Calculations on rhombohedral Cd₇S₆Se (R3m, no. 160) with DFT-PBE yield a cell parameter a of 4.221 angstrom, a c-axis lattice parameter of 72.43 angstrom, a ρ_calc of 4.718 g cm⁻³ and a mean nearest-neighbour distance of 2.575 angstrom.

With DFT (LDA), we obtain for orthorhombic ZrSnO₄ (Pnc2, no. 30) (constrained to the TiSnO₄ lattice) an electron effective mass of 0.60 m₀.